DFT results

platinum(II) sulfide (PtS) (P4₂/m) (-4.5% uniaxial strain along [110]) was studied in r2SCAN, where its min. optical phonon freq. at Γ (imag. as negative) equals 80.46 1/cm.
cadmium zinc tungsten oxide (CdZn₃W₄O₁₆) (P2) (on the lattice of MgZn3W4O16) was studied in r2SCAN, where its min. optical phonon freq. at Γ (imag. as negative) equals 70.68 1/cm, its mean electronic dielectric constant ε∞ equals 4.891 and its direction-averaged n(0) equals 2.212.
Within r2SCAN, ScGa4AlAs6 (P3m1) is found to have a min. optical phonon freq. at Γ (imag. as negative) of 24.20 1/cm.
Cu₃SbTe₄ (I4̄2m) was studied in PET-OMAD-S (machine-learned potential) (remark: metallic, and in good metals electrons carry most of the heat; the lattice part leaves out scattering by electrons, so may be too high), where its min. optical phonon freq. at Γ (imag. as negative) equals 51.39 1/cm, its directionally averaged lattice thermal conductivity κL at 300 K equals 3.066 W/(m·K), its 300 K lattice thermal conductivity (LTC) transverse to the c axis equals 3.290 W/(m·K), its κL,c(300 K) equals 2.616 W/(m·K) and its orientation-averaged phonon thermal conductivity at 300 K for isotopically pure material equals 3.096 W/(m·K). In the lab, Cu3SbTe4 (phase not stated) shows a thermal conductivity of 5 W/(m K) (300 K).
Within HSE06, 27R-silicon carbide (R3m) is found to have a min. optical phonon freq. at Γ (imag. as negative) of 103.0 1/cm.
Within r2SCAN, beryllium magnesium sulfide (BeMg₃S₄) (I4̄2m) is found to have a min. optical phonon freq. at Γ (imag. as negative) of 140.8 1/cm.
Within PET-OMat-S+D3(BJ) (machine-learned potential), yttrium scandium indium nitride (YScIn₂N₄) (C2/m) is found to have a min. optical phonon freq. at Γ (imag. as negative) of 119.6 1/cm, a directionally averaged lattice thermal conductivity κL at 300 K of 8.388 W/(m·K) and an orientation-averaged phonon thermal conductivity at 300 K for isotopically pure material of 8.392 W/(m·K).
HfGeAs (P4/nmm) was studied in MACE-MPA-0 (machine-learned potential), where its min. optical phonon freq. at Γ (imag. as negative) equals 73.12 1/cm.